Calculated properties

amorphous oxide of In and Zn in the atomic ratio 2:1, In atom (bonded to 6 O; 3.85 Å from the defect) at interstitial H (charge -1; as a hydroxyl; nearest metals In at 2.4 Å, In at 2.7 Å, In at 2.7 Å, In at 3.3 Å and In at 3.4 Å) by r2SCAN meta-GGA (remark: such values missed their lab check, which had only other elements; a learned potential made the glass; it may ionize in a larger cell; metals trap two of the electrons, and in HSE06 such forms are almost never as stable as charge +1; the sign means little, as η is near 1) => ¹¹⁵In quadrupolar coupling constant C_Q -178 MHz, electric field gradient asymmetry parameter 0.94